DFT results

- Ag3CuSi2Se6 (space group P1): r2SCAN (remark: without LO-TO splitting) maximum zone-center phonon frequency (no LO-TO splitting) 452 cm⁻¹
- Na2SiTeO6 (space group R3): SevenNet-0 (machine-learned potential) (remark: without LO-TO splitting) maximum zone-center phonon frequency (no LO-TO splitting) 700 cm⁻¹
- chalcopyrite GaCuSe2 (space group I-42d), +1.6% strain applied along the [100] axis: HSE06 (remark: without LO-TO splitting) maximum zone-center phonon frequency (no LO-TO splitting) 245 cm⁻¹; vs measured: unstrained GaCuSe2 (chalcopyrite, I-42d): highest zone-centre phonon 273 cm⁻¹ (single crystal, E mode, Raman)
- ZrCu2RbKTe4 (space group P2): SevenNet-l3i5 (machine-learned potential) (remark: without LO-TO splitting) maximum zone-center phonon frequency (no LO-TO splitting) 214 cm⁻¹
- TiCl3 (space group R-3), under an applied pressure of 3 GPa: r2SCAN+D3(BJ) (remark: without LO-TO splitting) maximum zone-center phonon frequency (no LO-TO splitting) 381 cm⁻¹
- Al2LiNaSe4 (space group I-4): PBEsol (remark: without LO-TO splitting) maximum zone-center phonon frequency (no LO-TO splitting) 373 cm⁻¹
- Al2Se5 (space group I4/m), +1% (001) biaxial strain, out-of-plane dimension fixed: PBEsol+D3(BJ)-ATM (remark: without LO-TO splitting) maximum zone-center phonon frequency (no LO-TO splitting) 405 cm⁻¹
- PdTi6Sb2 (space group P-62m): PET-OMAD-S (machine-learned potential) (remark: without LO-TO splitting) maximum zone-center phonon frequency (no LO-TO splitting) 279 cm⁻¹